Relaxed structures from a DFT study of a Si vacancy near the interface of SiO2 on relaxed Si0.5Ge0.5(001)

They can include metastable forms and reference structures, such as a clean host or a free molecule. Learned potentials proposed many of the starting structures, and made any amorphous part.

A periodic cell (Ge47H4O72Si88, net moment 2 μB), relaxed in r2SCAN:
211
Lattice="11.1006 0 0 0 11.1006 0 0.0499 0.6202 30.3851" pbc="T T T"
O 10.482 5.522 0.111
O 10.986 0.378 0.325
O 5.401 9.193 0.405
O 3.57 10.98 0.435
Ge 6.69 1.165 0.526
Ge 1.708 7.327 0.482
Si 4.722 4.795 0.702
Si 6.647 6.311 0.741
Si 0.994 1.488 0.803
Si 9.958 10.292 0.807
Si 9.55 4.45 0.898
Si 5.88 8.319 1.713
Si 2.748 0.338 1.816
Ge 5.67 2.945 1.901
Si 2.875 5.744 1.885
Ge 0.126 8.575 1.918
Si 8.278 0.177 2.071
Ge 10.998 3.043 2.117
Si 8.233 5.661 2.317
Ge 4.258 7.2 3.229
Ge 4.167 1.617 3.271
Si 1.477 4.383 3.317
Si 7.013 9.752 3.304
Si 1.554 9.906 3.282
Ge 9.757 7.188 3.353
Ge 9.649 1.586 3.496
Si 6.97 4.182 3.54
Ge 5.551 0.104 4.642
Ge 0.129 0.138 4.744
Si 2.823 2.983 4.72
Ge 0.068 5.732 4.727
Ge 5.533 5.696 4.733
Si 2.874 8.565 4.7
Si 8.396 8.543 4.779
Si 8.345 2.928 4.937
Si 4.143 4.345 6.136
Si 9.782 4.338 6.145
Ge 6.994 7.106 6.104
Ge 1.486 7.152 6.1
Si 9.765 9.903 6.137
Si 4.093 9.997 6.089
Ge 1.658 1.447 6.176
Ge 6.938 1.478 6.165
Ge 0.137 2.906 7.519
Ge 5.515 2.929 7.526
Si 2.783 5.703 7.505
Si 8.36 5.687 7.537
Ge 0.072 8.549 7.527
Ge 5.519 8.604 7.491
Si 8.364 11.221 7.519
Ge 3.993 1.48 8.788
Ge 9.733 1.548 8.886
Si 1.442 4.346 8.91
Si 6.981 4.302 8.881
Ge 4.152 7.123 8.874
Ge 9.709 7.122 8.895
Si 1.458 9.888 8.945
Si 6.98 9.892 8.893
Ge 5.528 11.265 10.234
Si 2.801 2.974 10.265
Si 8.363 2.958 10.262
Ge 5.566 5.69 10.252
Ge 11.098 5.678 10.283
Si 2.803 8.509 10.295
Si 8.319 8.525 10.267
Ge 0.042 11.249 10.31
Si 9.677 9.874 11.639
Ge 1.455 1.603 11.694
Ge 6.985 1.579 11.659
Si 4.154 4.337 11.651
Si 9.697 4.305 11.676
Ge 1.433 7.065 11.669
Ge 6.965 7.107 11.661
Si 4.176 9.881 11.652
Ge 5.602 3.049 13.047
Si 8.316 5.672 13.022
Ge 11.068 8.48 12.986
Si 8.35 11.24 13.042
Si 2.847 11.264 13.025
Ge 0.03 3.003 13.111
Si 2.774 5.633 13.076
Ge 5.541 8.508 13.075
Si 1.39 9.884 14.26
Ge 4.259 1.582 14.418
Ge 9.707 7.002 14.408
Si 7.023 9.844 14.413
Ge 9.694 1.575 14.46
Si 6.94 4.448 14.502
Ge 4.074 7.086 14.456
Si 1.452 4.315 14.566
Si 2.622 8.519 15.716
Si 8.32 3.036 15.797
Si 8.385 8.463 15.765
Ge 0.076 11.215 15.763
Ge 5.711 11.243 15.812
Si 2.825 2.863 15.894
Ge 0.053 5.742 15.961
Ge 5.515 5.838 15.954
Si 10.19 9.407 16.95
Ge 3.745 10.249 16.859
Si 2.005 0.844 16.97
Si 0.836 7.758 17.086
Si 7.135 1.563 17.152
Si 4.222 4.261 17.24
Ge 9.817 4.159 17.321
Si 6.952 7.319 17.264
H 10.807 3.088 17.8
O 8.37 0.926 18.063
O 7.632 6.201 18.225
O 6.376 8.462 18.31
H 3.932 9.863 18.319
Si 5.494 2.633 18.409
O 3.279 5.079 18.36
O 9.795 9.839 18.497
O 1.826 0.738 18.633
O 1.06 7.659 18.736
O 4.329 1.548 18.819
Si 8.801 5.462 19.058
Si 8.91 11.001 19.192
O 0.873 5.189 19.515
Si 2.888 1.547 19.555
O 2.226 3.003 19.61
Si 2.359 4.584 19.603
O 9.834 6.609 19.589
O 6.165 3.115 19.807
Si 0.333 6.688 19.809
Si 6.547 9.098 19.792
O 7.583 10.333 19.843
O 9.844 0.67 20.289
O 5.101 9.621 20.335
O 8.108 4.777 20.364
Si 6.669 4.218 20.857
O 5.55 5.386 20.904
O 7.066 7.975 20.86
O 3.151 1.03 21.048
O 2.964 5 21.033
O 3.873 7.421 21.086
O 0.676 7.131 21.319
Si 4.175 5.905 21.561
Si 4.306 8.904 21.562
Si 10.401 11.395 21.772
O 3.011 9.731 22.031
O 9.914 9.873 21.985
O 0.901 11.412 22.041
Si 2.5 11.261 22.233
O 6.82 3.482 22.275
Si 6.831 7.958 22.467
O 5.406 8.701 22.76
O 9.72 1.261 22.862
Si 0.527 6.882 22.904
O 6.847 6.447 23.022
O 4.185 5.796 23.175
O 11.007 5.435 23.262
O 7.989 8.707 23.265
Si 9.533 9.099 23.34
O 10.584 7.918 23.542
O 1.946 7.058 23.644
O 3.043 0.65 23.676
Si 6.497 3.059 23.796
O 5.086 2.295 23.916
Si 9.205 1.963 24.217
O 9.7 3.474 24.176
O 7.594 1.978 24.277
Si 3.197 6.329 24.347
Si 10.077 4.981 24.506
Si 7.146 5.923 24.531
O 9.62 10.021 24.627
Si 3.996 1.427 24.733
O 6.539 4.425 24.686
O 8.748 5.879 24.693
O 2.746 5.065 25.229
O 3.94 7.406 25.289
O 3.073 2.479 25.532
O 9.759 1.271 25.572
O 6.518 6.984 25.59
O 4.691 11.543 25.832
O 10.889 5.067 25.893
Si 10.15 10.835 25.873
O 0.657 10.684 26.019
Si 3.151 3.906 26.266
Si 5.181 7.583 26.312
O 5.251 9.142 26.751
O 4.599 4.178 26.93
Si 4.505 10.543 27.108
O 9.472 10.232 27.217
O 2.912 10.316 27.31
Si 1.439 10.931 27.421
O 2.144 3.888 27.503
Si 10.618 5.048 27.478
O 4.959 6.696 27.648
O 1.368 1.403 27.725
O 9.114 5.563 27.81
O 10.808 3.541 28.081
Si 5.157 5.147 28.094
O 6.708 4.716 28.249
O 0.579 6.079 28.155
Si 1.183 2.887 28.302
O 5.04 11.151 28.531
Si 10.156 9.703 28.584
O 0.622 10.161 28.588
O 10.198 8.108 28.774
Si 7.983 5.403 28.951
Si 0.182 7.052 29.391
O 4.415 4.984 29.524
O 7.458 6.803 29.63
H 7.473 2.287 29.674
O 9.333 10.352 29.808
O 1.598 2.876 29.856
O 8.592 4.447 30.131
Si 5.085 11.271 30.172
H 2.791 8.945 30.347

A periodic cell (Ge47H4O72Si88, charge -3, net moment 1 μB), relaxed in r2SCAN:
211
Lattice="11.1006 0 0 0 11.1006 0 0.0499 0.6202 30.3851" pbc="T T T"
O 10.428 5.523 0.091
O 10.97 0.376 0.308
O 5.376 9.182 0.395
O 3.525 10.966 0.445
Ge 1.689 7.335 0.523
Ge 6.643 1.171 0.551
Si 4.709 4.792 0.728
Si 0.973 1.481 0.829
Si 6.625 6.315 0.758
Si 9.945 10.297 0.834
Si 9.528 4.447 0.924
Si 5.865 8.317 1.723
Si 2.714 0.323 1.851
Si 2.866 5.746 1.904
Ge 5.624 2.939 1.951
Ge 0.104 8.583 1.965
Si 8.246 0.175 2.069
Ge 10.986 3.051 2.131
Si 8.206 5.657 2.336
Ge 4.256 7.196 3.245
Ge 4.129 1.588 3.322
Si 1.466 4.402 3.343
Si 6.996 9.742 3.313
Si 1.544 9.905 3.338
Ge 9.736 7.176 3.392
Ge 9.613 1.577 3.488
Si 6.948 4.175 3.574
Ge 0.037 0.128 4.742
Si 2.775 2.987 4.739
Si 2.877 8.528 4.73
Ge 5.536 11.165 4.668
Ge 5.523 5.684 4.768
Ge 0.068 5.755 4.778
Si 8.396 8.55 4.808
Si 8.337 2.925 4.954
Ge 1.486 1.514 6.147
Ge 7.007 7.089 6.135
Ge 6.932 1.459 6.176
Si 4.113 4.336 6.162
Si 9.746 4.358 6.185
Ge 1.423 7.231 6.181
Si 9.8 9.833 6.211
Si 4.121 9.933 6.151
Ge 0.048 2.939 7.523
Ge 5.515 2.923 7.541
Si 2.749 5.718 7.51
Ge 5.562 8.542 7.487
Si 8.372 11.195 7.523
Si 8.381 5.721 7.56
Si 2.57 10.997 7.616
Ge 0.376 8.902 7.782
Ge 4.028 1.446 8.817
Ge 9.805 7.228 8.791
Ge 9.784 1.456 8.926
Si 1.425 4.33 8.912
Si 6.996 4.31 8.868
Ge 4.09 7.167 8.889
Si 6.989 9.865 8.906
Ge 0.242 10.967 10.13
Ge 5.54 5.692 10.245
Ge 11.079 5.708 10.248
Si 2.674 8.629 10.227
Si 2.778 2.926 10.26
Si 8.383 2.931 10.255
Si 8.359 8.505 10.254
Ge 5.538 11.241 10.254
Ge 1.388 1.514 11.629
Si 4.126 4.316 11.628
Ge 1.448 7.087 11.627
Ge 6.966 7.109 11.636
Si 4.139 9.851 11.631
Si 9.708 9.908 11.592
Ge 6.992 1.558 11.655
Si 9.706 4.309 11.655
Ge 5.59 3.035 13.028
Si 8.309 5.665 13.005
Ge 11.053 8.477 12.955
Si 8.36 11.22 13.028
Si 2.832 11.26 13.002
Ge 0.042 2.986 13.072
Si 2.756 5.626 13.055
Ge 5.539 8.505 13.056
Si 1.382 9.87 14.244
Ge 4.244 1.571 14.406
Ge 9.697 1.571 14.431
Ge 9.704 7.003 14.392
Ge 4.065 7.08 14.431
Si 7.021 9.837 14.406
Si 1.443 4.299 14.547
Si 6.929 4.437 14.481
Si 2.615 8.505 15.706
Si 8.309 3.018 15.775
Si 8.382 8.458 15.765
Ge 0.071 11.211 15.751
Ge 5.703 11.23 15.806
Si 2.809 2.853 15.89
Ge 0.052 5.741 15.944
Ge 5.504 5.834 15.939
Si 10.193 9.402 16.943
Ge 3.732 10.238 16.855
Si 1.995 0.83 16.967
Si 7.125 1.553 17.138
Si 0.828 7.75 17.08
Si 4.211 4.253 17.224
Ge 9.803 4.158 17.291
Si 6.945 7.312 17.251
H 10.776 3.096 17.827
O 8.349 0.935 18.098
O 7.612 6.215 18.258
O 6.366 8.456 18.32
H 3.903 9.857 18.324
Si 5.488 2.632 18.384
O 3.284 5.055 18.389
O 9.801 9.84 18.506
O 1.816 0.733 18.648
O 1.052 7.648 18.748
O 4.327 1.548 18.833
Si 8.794 5.448 19.038
Si 8.909 10.996 19.189
Si 2.887 1.536 19.552
Si 2.357 4.568 19.618
O 0.872 5.175 19.55
O 9.824 6.586 19.613
O 2.22 2.988 19.671
O 6.14 3.109 19.806
Si 0.323 6.676 19.807
Si 6.551 9.088 19.789
O 7.598 10.313 19.871
O 9.84 0.663 20.305
O 8.105 4.762 20.36
O 5.114 9.621 20.36
Si 6.665 4.207 20.84
O 5.551 5.38 20.923
O 7.059 7.961 20.868
O 3.16 1.005 21.05
O 2.958 4.998 21.056
O 3.878 7.417 21.103
O 0.659 7.129 21.328
Si 4.175 5.897 21.569
Si 4.316 8.899 21.574
Si 10.406 11.391 21.776
O 9.918 9.871 22.008
O 3.018 9.718 22.057
O 0.906 11.4 22.053
Si 2.507 11.252 22.236
O 6.822 3.473 22.268
Si 6.831 7.944 22.469
O 5.411 8.691 22.778
O 9.741 1.264 22.876
Si 0.519 6.879 22.908
O 6.847 6.436 23.032
O 4.187 5.793 23.188
O 10.99 5.437 23.277
O 7.994 8.685 23.268
Si 9.533 9.094 23.356
O 1.94 7.043 23.649
O 10.593 7.922 23.568
O 3.043 0.647 23.683
Si 6.498 3.052 23.785
O 5.094 2.276 23.911
Si 9.211 1.961 24.227
O 9.707 3.472 24.206
O 7.6 1.974 24.269
Si 3.193 6.322 24.357
Si 10.074 4.984 24.533
Si 7.136 5.914 24.541
O 9.588 10.019 24.642
Si 4.001 1.42 24.741
O 6.536 4.411 24.684
O 8.737 5.872 24.71
O 2.742 5.058 25.238
O 3.928 7.405 25.296
O 3.085 2.483 25.528
O 9.747 1.264 25.585
O 6.5 6.976 25.593
O 4.696 11.537 25.837
O 10.889 5.085 25.911
Si 10.134 10.826 25.89
O 0.641 10.674 26.009
Si 3.156 3.903 26.282
Si 5.168 7.577 26.328
O 5.243 9.139 26.755
O 4.605 4.18 26.93
Si 4.495 10.541 27.125
O 9.463 10.229 27.231
O 2.897 10.304 27.27
Si 1.431 10.929 27.411
O 2.149 3.876 27.513
Si 10.618 5.05 27.506
O 1.372 1.406 27.685
O 4.942 6.686 27.653
O 9.11 5.551 27.816
O 10.812 3.528 28.069
Si 5.162 5.138 28.115
O 6.717 4.721 28.224
O 0.585 6.069 28.177
Si 1.183 2.873 28.315
O 5.001 11.152 28.542
Si 10.156 9.697 28.604
O 0.618 10.172 28.579
O 10.214 8.102 28.741
Si 7.98 5.397 28.973
Si 0.184 7.053 29.42
O 4.422 4.958 29.531
O 7.442 6.793 29.629
H 7.385 2.286 29.669
O 9.334 10.337 29.82
O 1.597 2.843 29.857
O 8.581 4.431 30.136
Si 5.051 11.271 30.207
H 2.751 8.944 30.328

A periodic cell (Ge47H4O72Si88, charge +2), relaxed in HSE06:
211
Lattice="11.1006 0 0 0 11.1006 0 0.0499 0.6202 30.3851" pbc="T T T"
O 10.467 5.585 0.179
O 10.93 0.43 0.403
Ge 6.652 1.185 0.518
Ge 1.692 7.363 0.471
O 5.375 9.238 0.465
O 3.546 11.006 0.451
Si 4.695 4.827 0.722
Si 0.958 1.537 0.808
Si 6.619 6.336 0.764
Si 9.925 10.315 0.833
Si 9.527 4.5 0.926
Si 5.861 8.341 1.738
Si 2.713 0.372 1.803
Ge 5.654 2.971 1.906
Si 2.854 5.797 1.886
Ge 0.119 8.601 1.926
Si 8.22 0.2 2.072
Ge 10.986 3.107 2.155
Si 8.202 5.698 2.349
Ge 4.234 7.22 3.245
Ge 4.123 1.646 3.267
Si 1.463 4.482 3.346
Si 7.002 9.764 3.337
Si 1.542 9.943 3.286
Ge 9.74 7.235 3.364
Ge 9.597 1.613 3.465
Si 6.946 4.199 3.551
Ge 5.536 0.153 4.621
Ge 0.037 0.142 4.678
Si 2.815 3.069 4.681
Ge 5.525 5.716 4.731
Si 2.847 8.573 4.691
Ge 0.029 5.824 4.789
Si 8.405 8.559 4.811
Si 8.335 2.967 4.934
Ge 1.407 1.63 6.035
Ge 6.932 1.494 6.141
Si 4.119 4.381 6.136
Ge 7.019 7.092 6.111
Si 4.188 9.865 6.1
Si 9.748 4.389 6.168
Ge 1.472 7.274 6.21
Si 9.771 9.938 6.184
Si 2.996 0.373 7.268
Ge 0.042 2.992 7.52
Ge 5.561 2.99 7.477
Si 2.753 5.712 7.517
Si 8.381 5.724 7.531
Ge 5.615 8.539 7.498
Si 8.33 11.235 7.509
Ge 0.106 8.745 7.742
Ge 4.17 7.101 8.84
Ge 9.735 1.511 8.858
Ge 4.17 1.565 8.939
Si 1.44 4.331 8.912
Si 7.022 4.312 8.876
Ge 9.739 7.148 8.934
Si 7.014 9.867 8.907
Ge 0.068 11.012 10.096
Si 8.376 2.924 10.28
Si 2.777 2.955 10.281
Ge 5.566 5.646 10.294
Ge 11.095 5.641 10.287
Si 8.304 8.482 10.298
Ge 5.608 11.223 10.286
Si 2.942 8.313 10.467
Ge 1.448 1.444 11.584
Si 9.703 9.813 11.611
Ge 7.019 1.554 11.692
Si 4.144 4.291 11.668
Si 9.701 4.265 11.679
Ge 1.405 6.999 11.717
Ge 6.961 7.062 11.685
Si 4.189 9.879 11.67
Si 8.323 5.624 13.033
Ge 11.059 8.446 13.016
Si 2.842 11.223 13.031
Si 8.399 11.211 13.032
Ge 0.03 2.898 13.052
Ge 5.61 3.012 13.063
Si 2.792 5.574 13.108
Ge 5.539 8.444 13.102
Si 1.399 9.843 14.27
Ge 4.256 1.546 14.418
Ge 9.698 6.958 14.425
Si 7.044 9.821 14.395
Ge 9.709 1.529 14.473
Si 1.443 4.235 14.544
Si 6.946 4.413 14.512
Ge 4.064 7.042 14.485
Si 2.617 8.484 15.73
Si 8.331 3.002 15.8
Si 8.376 8.43 15.761
Ge 0.093 11.173 15.769
Ge 5.722 11.214 15.798
Si 2.828 2.82 15.886
Ge 0.046 5.677 15.951
Ge 5.526 5.796 15.966
Si 10.183 9.373 16.949
Ge 3.761 10.213 16.856
Si 2.022 0.805 16.974
Si 0.824 7.709 17.085
Si 7.138 1.538 17.157
Si 4.216 4.22 17.236
Ge 9.828 4.106 17.338
Si 6.955 7.286 17.273
H 10.823 3.023 17.778
O 8.368 0.894 18.052
O 7.665 6.152 18.176
O 3.266 5.054 18.318
O 6.379 8.415 18.312
H 3.967 9.822 18.311
Si 5.483 2.597 18.414
O 9.787 9.821 18.479
O 1.835 0.712 18.623
O 1.038 7.612 18.722
O 4.324 1.502 18.793
Si 8.797 5.421 19.064
Si 8.903 10.975 19.195
O 0.872 5.153 19.486
Si 2.893 1.523 19.552
O 2.249 2.984 19.566
Si 2.362 4.564 19.58
O 9.83 6.56 19.584
O 6.136 3.098 19.8
Si 0.327 6.642 19.814
Si 6.536 9.069 19.794
O 7.571 10.303 19.815
O 9.83 0.643 20.289
O 8.083 4.736 20.343
O 5.085 9.595 20.306
Si 6.644 4.192 20.861
O 5.539 5.367 20.909
O 7.054 7.963 20.867
O 3.151 1.028 21.045
O 2.969 4.994 20.996
O 3.875 7.414 21.091
O 0.669 7.083 21.316
Si 4.165 5.897 21.56
Si 4.296 8.903 21.554
Si 10.396 11.396 21.781
O 3.003 9.736 22.012
O 9.916 9.88 22.012
O 0.898 11.423 22.02
Si 2.491 11.261 22.231
O 6.8 3.454 22.269
Si 6.814 7.969 22.475
O 5.398 8.729 22.746
O 9.72 1.269 22.863
Si 0.508 6.858 22.907
O 6.805 6.464 23.035
O 4.146 5.778 23.167
O 10.986 5.416 23.269
O 7.977 8.714 23.258
Si 9.522 9.088 23.35
O 10.557 7.893 23.518
O 3.026 0.647 23.674
O 1.919 7.041 23.653
Si 6.482 3.044 23.796
O 5.09 2.253 23.921
Si 9.209 1.957 24.227
O 9.744 3.45 24.232
O 7.602 1.995 24.28
Si 3.176 6.318 24.348
Si 10.059 4.977 24.517
Si 7.111 5.913 24.53
Si 3.983 1.412 24.736
O 6.492 4.419 24.669
O 8.709 5.841 24.676
O 9.613 9.967 24.663
O 2.747 5.058 25.243
O 3.927 7.395 25.282
O 3.079 2.475 25.538
O 9.738 1.237 25.574
O 6.496 6.965 25.606
O 4.652 11.519 25.843
O 10.851 5.132 25.911
Si 10.126 10.811 25.891
O 0.63 10.662 26.058
Si 3.14 3.896 26.276
Si 5.158 7.572 26.313
O 5.215 9.127 26.769
O 4.569 4.163 26.981
Si 4.472 10.527 27.117
O 9.441 10.241 27.247
O 2.884 10.315 27.358
Si 1.411 10.929 27.448
O 2.108 3.883 27.495
Si 10.58 5.064 27.486
O 1.336 1.402 27.747
O 4.932 6.691 27.655
O 9.082 5.579 27.848
O 10.767 3.546 28.061
Si 5.125 5.154 28.118
O 0.539 6.071 28.203
Si 1.138 2.893 28.285
O 6.672 4.724 28.314
O 5.017 11.134 28.547
Si 10.129 9.721 28.606
O 0.591 10.18 28.631
O 10.17 8.128 28.806
Si 7.953 5.421 28.982
Si 0.145 7.069 29.407
O 4.384 5.02 29.559
H 7.465 2.335 29.699
O 7.433 6.819 29.671
O 9.314 10.368 29.843
O 1.528 2.905 29.853
O 8.576 4.484 30.175
Si 5.052 11.285 30.171
H 2.779 8.992 30.371

A periodic cell (Ge47H4O72Si88, charge +1, net moment 1 μB), relaxed in HSE06:
211
Lattice="11.1006 0 0 0 11.1006 0 0.0499 0.6202 30.3851" pbc="T T T"
O 10.466 5.576 0.169
O 10.951 0.438 0.385
Ge 6.656 1.192 0.53
Ge 1.695 7.367 0.491
O 5.385 9.235 0.464
O 3.548 11.002 0.459
Si 4.702 4.833 0.738
Si 0.973 1.543 0.821
Si 6.624 6.342 0.78
Si 9.941 10.329 0.83
Si 9.532 4.499 0.939
Si 2.721 0.373 1.821
Si 5.867 8.348 1.752
Ge 5.649 2.97 1.92
Si 2.859 5.802 1.905
Ge 0.124 8.614 1.937
Si 8.241 0.204 2.067
Ge 10.996 3.11 2.164
Si 8.21 5.701 2.358
Ge 4.133 1.642 3.287
Ge 4.232 7.236 3.26
Si 7.016 9.781 3.335
Si 1.543 9.95 3.308
Si 1.472 4.485 3.365
Ge 9.75 7.238 3.374
Ge 9.606 1.617 3.474
Si 6.946 4.206 3.558
Ge 5.542 0.129 4.628
Ge 0.046 0.162 4.705
Si 2.803 3.052 4.704
Ge 5.519 5.72 4.74
Si 2.86 8.597 4.723
Ge 0.043 5.837 4.806
Si 8.41 8.568 4.813
Si 8.337 2.968 4.936
Ge 6.921 1.504 6.137
Ge 1.449 1.607 6.073
Si 4.114 4.382 6.14
Ge 7.012 7.105 6.11
Si 4.176 9.931 6.114
Si 9.748 4.393 6.168
Ge 1.468 7.302 6.237
Si 9.77 9.943 6.194
Si 2.825 0.206 7.443
Ge 0.045 2.983 7.502
Ge 5.547 2.988 7.492
Si 2.744 5.713 7.52
Si 8.37 5.726 7.526
Ge 5.597 8.56 7.476
Si 8.316 11.241 7.505
Ge 0.097 8.785 7.803
Ge 9.731 1.514 8.845
Ge 4.172 7.106 8.826
Ge 4.146 1.558 8.887
Si 1.429 4.325 8.91
Si 7.018 4.311 8.862
Ge 9.721 7.146 8.92
Si 6.999 9.868 8.904
Ge 0.057 10.962 10.044
Si 2.779 2.939 10.263
Si 8.373 2.922 10.271
Ge 5.559 5.641 10.285
Ge 11.082 5.641 10.276
Si 8.287 8.475 10.292
Ge 5.587 11.242 10.263
Si 2.946 8.307 10.46
Ge 1.438 1.421 11.548
Si 9.69 9.81 11.596
Ge 7.012 1.548 11.678
Si 4.131 4.284 11.655
Si 9.698 4.261 11.672
Ge 1.397 6.997 11.703
Ge 6.949 7.058 11.681
Si 4.191 9.883 11.659
Ge 0.029 2.879 13.028
Ge 5.603 3.009 13.049
Si 8.318 5.62 13.025
Ge 11.051 8.446 13.001
Si 2.831 11.218 13.016
Si 8.39 11.204 13.02
Si 2.783 5.57 13.095
Ge 5.53 8.443 13.094
Si 1.391 9.838 14.26
Ge 4.248 1.542 14.404
Ge 9.693 6.958 14.414
Si 7.036 9.819 14.388
Ge 9.705 1.522 14.458
Si 1.435 4.223 14.525
Si 6.939 4.408 14.502
Ge 4.054 7.04 14.475
Si 2.609 8.48 15.723
Si 8.326 2.993 15.786
Si 8.371 8.429 15.755
Ge 0.088 11.17 15.761
Ge 5.715 11.211 15.79
Si 2.82 2.816 15.876
Ge 0.042 5.673 15.935
Ge 5.519 5.795 15.955
Ge 3.753 10.211 16.848
Si 10.181 9.368 16.941
Si 2.017 0.803 16.967
Si 7.134 1.534 17.147
Si 0.818 7.702 17.076
Si 4.209 4.216 17.222
Ge 9.821 4.104 17.32
Si 6.95 7.285 17.264
H 10.811 3.025 17.781
O 8.361 0.895 18.056
O 7.658 6.156 18.179
O 3.266 5.045 18.32
O 6.377 8.414 18.312
H 3.955 9.821 18.305
Si 5.48 2.597 18.4
O 9.787 9.82 18.475
O 1.831 0.716 18.621
O 1.035 7.602 18.718
O 4.324 1.5 18.79
Si 8.796 5.414 19.049
Si 8.905 10.974 19.189
Si 2.894 1.519 19.548
O 0.872 5.144 19.492
O 2.252 2.98 19.587
Si 2.364 4.559 19.581
O 9.828 6.549 19.585
O 6.12 3.103 19.794
Si 0.325 6.633 19.808
Si 6.539 9.069 19.791
O 7.576 10.3 19.819
O 9.832 0.64 20.287
O 8.082 4.727 20.333
O 5.092 9.598 20.312
Si 6.642 4.194 20.849
O 5.545 5.376 20.908
O 7.057 7.964 20.867
O 3.158 1.018 21.04
O 2.972 5 20.996
O 3.877 7.419 21.095
O 0.666 7.073 21.314
Si 4.169 5.901 21.558
Si 4.303 8.906 21.558
Si 10.402 11.395 21.776
O 3.011 9.736 22.024
O 9.928 9.877 22.009
O 0.903 11.425 22.022
Si 2.498 11.263 22.233
O 6.796 3.457 22.261
Si 6.822 7.971 22.474
O 5.406 8.729 22.75
O 9.725 1.267 22.86
Si 0.511 6.85 22.905
O 6.818 6.466 23.036
O 4.153 5.78 23.166
O 10.991 5.411 23.278
O 7.985 8.719 23.256
Si 9.533 9.087 23.347
O 10.562 7.888 23.516
O 1.924 7.036 23.65
O 3.031 0.655 23.676
Si 6.483 3.048 23.788
O 5.091 2.259 23.919
Si 9.209 1.955 24.224
O 9.743 3.449 24.233
O 7.602 1.995 24.267
Si 3.182 6.318 24.349
Si 10.063 4.974 24.528
Si 7.116 5.915 24.532
Si 3.99 1.415 24.741
O 6.499 4.42 24.664
O 8.714 5.842 24.683
O 9.631 9.967 24.658
O 2.757 5.057 25.243
O 3.931 7.398 25.279
O 3.089 2.479 25.545
O 9.729 1.234 25.572
O 6.498 6.969 25.602
O 4.666 11.525 25.844
O 10.852 5.124 25.921
Si 10.134 10.811 25.891
O 0.639 10.682 26.051
Si 3.148 3.901 26.285
Si 5.161 7.577 26.314
O 5.22 9.132 26.764
O 4.577 4.17 26.988
Si 4.481 10.534 27.124
O 9.453 10.231 27.241
O 2.891 10.326 27.344
Si 1.419 10.94 27.446
O 2.114 3.888 27.498
Si 10.586 5.068 27.502
O 1.345 1.411 27.749
O 4.935 6.696 27.652
O 9.087 5.58 27.856
O 10.778 3.551 28.076
Si 5.134 5.161 28.129
O 0.548 6.08 28.203
Si 1.151 2.9 28.302
O 6.681 4.734 28.31
Si 10.141 9.72 28.608
O 0.603 10.18 28.619
O 5.02 11.135 28.553
O 10.181 8.13 28.807
Si 7.959 5.426 28.996
Si 0.157 7.072 29.419
O 4.393 5.031 29.565
H 7.448 2.334 29.693
O 7.434 6.823 29.678
O 9.33 10.38 29.835
O 1.553 2.911 29.862
O 8.579 4.484 30.182
Si 5.058 11.287 30.186
H 2.777 8.986 30.361
